Simulation summary

crystal	space group	system	functional	result
Bi2Sn2Ca	#166	(10-11) surface, thickness t = 7.7 Å	DFT-r2SCAN	γ_surf 0.66 J/m^2
Rb2Po3	#9	-	DFT-PBEsol	computed widest DOS gap near the Fermi level EF 0.240 eV; computed energy separation between the highest filled and lowest empty states 0.240 eV
PtZnSr3O6	#167	magnesium-on-zinc substitution, sublattice concentration 1/4	DFT-PBEsol	computed widest DOS gap near the Fermi level EF 2.693 eV; computed energy separation between the highest filled and lowest empty states 2.693 eV
AlScYLaO6	#146	-	vdW-DF-cx	volume 12.4 A^3/atom
AlSr	#166	(11-20) surface, thickness t = 11.2 Å	HSE03	computed Eg 0.00 eV
Pd3S2	R32	(10-11) surface, 13.1 Å film	DFT-HSE06	computed Eg 0.00 eV
HfTaCrN3	C2/m	-	MACE-MPA-0 (machine-learned potential)	volume 10.4 A^3/atom
TlBO3	R-3c	-	mBJ	CBM effective mass 0.41 m_e